DFT results

Cu diffusion along the Σ5 (310)[001] symmetric tilt grain boundary in fcc Ir by PBEsol (remark: the same calculation in r2SCAN missed its lab check) => E$_{seg}$ relative to the most stable bulk Ir site (negative = bound) -0.23 eV